BiAu4In2Sb [Amm2], (2,2) superlattice / r2SCAN / average bond length from Bi to its 5 closest atoms 2.967 Å